Calculated properties

NbCoSe4, 2D sheet | DFT-PBEsol | net magnetic moment μ 0.07 μB/atom
NbVO4 (Cmmm), at 4 GPa | AM05 | net magnetic moment μ 0.30 μB/atom